Mn2CoAl (F-43m, #216), Ag(Mn) (next to 4 Al and 4 Mn), 6.25% Ag; DFT-r2SCAN; total spin magnetic moment of the cell: 62 μ_B; maximum atom-resolved spin moment: 3.694 μ_B
CaV2O6 (C2/m), Te substituting for V, 25% Te; AM05; total spin magnetic moment of the cell: 0.999 μ_B; maximum atom-resolved spin moment: 0.106 μ_B
cesium bromodiiodide (Pnma, #62), neutral V(Br), 32-atom cell; DFT-PBEsol; total spin magnetic moment of the cell: 1 μ_B; maximum atom-resolved spin moment: 0.429 μ_B
InGaAl2P4 (P2221, #17), Si(P) (next to 4 Al), 1 in 16; DFT-r2SCAN (remark: doubtful); total spin magnetic moment of the cell: 0.285 μ_B; maximum atom-resolved spin moment: 0.077 μ_B
ZnP2O4H4 (Pmma, #51), neutral V(Zn), 44-atom cell; PBEsol+SOC; total spin magnetic moment of the cell: 1.932 μ_B; maximum atom-resolved spin moment: 0.256 μ_B; largest orbital moment magnitude on any atom: 0.002 μ_B
CsRb2IrO4 (I-4m2, #119), S(O), 1 in 16; r2SCAN+rVV10; total spin magnetic moment of the cell: 8 μ_B; maximum atom-resolved spin moment: 0.783 μ_B
hexagonal perovskite Ba5Nb4O15, Ga(Nb) (3-fold site), 1 in 4; TASK; total spin magnetic moment of the cell: 2.008 μ_B; maximum atom-resolved spin moment: 0.593 μ_B
MgMnHfSe4 (Imma), In substituting for Mn, 1 in 4; DFT-r2SCAN (remark: doubtful: the moment doesn't fit the electron count, so bands are partly filled on this k-mesh); total spin magnetic moment of the cell: 4.907 μ_B; maximum atom-resolved spin moment: 4.506 μ_B